{"compound": "CsRb3Au2P2", "space_group": "Pm", "method": "r2SCAN+SOC", "magnitude of the valence-band spin splitting [meV]": 0.00, "CB spin splitting [meV]": 6, "CB spin-splitting coefficient α [eV Å]": 0.30}